HSE06 gives Pb replacing Sb (4-fold site) in BaPd2Sb2 (space group P4/nmm, No. 129) (1 in 12) an energy of substitution of 0.49 eV.